A 2D sheet of rhombohedral SnZnTe2 [R3m] (2-layer-thick film) was studied in PBE+D3(BJ) (remark: doubtful: the gap is so narrow that the bands may be inverted), where its harmonic mean of the directional hole effective masses equals 0.568 m₀.
A 2D sheet of orthorhombic SnO [Pmn21] (1-layer-thick film) was studied in rev-vdW-DF2, where its harmonic mean of the directional hole effective masses equals 0.991 m₀.
triclinic Ga4Sc2AlInO12 [P1] was studied in PBE, where its harmonic mean of the directional hole effective masses equals 5.138 m₀.
monoclinic Be2LaYO5 [Cc] was studied in PBE, where its harmonic mean of the directional hole effective masses equals 1.596 m₀.
Within PBE+D3, a 2D sheet of Sb8Te7S5 (remark: doubtful) is found to have a harmonic mean of the directional hole effective masses of 1.036 m₀.
Cs4BiNbBr4Cl8 [C2/m] was studied in PBE, where its harmonic mean of the directional hole effective masses equals 2.600 m₀ and its alloy formation enthalpy from the R-3m parent compounds Cs4BiNbBr12 and Cs4BiNbCl12 equals 0.874 meV per atom.
Within PBEsol+D3(BJ), monoclinic MgCdCl4 [C2/m] is found to have a harmonic mean of the directional hole effective masses of 1.439 m₀.
Within rev-vdW-DF2, a 2D sheet of orthorhombic WMoTe4 [Pmma] (2-layer-thick film) (remark: doubtful) is found to have a harmonic mean of the directional hole effective masses of 0.567 m₀.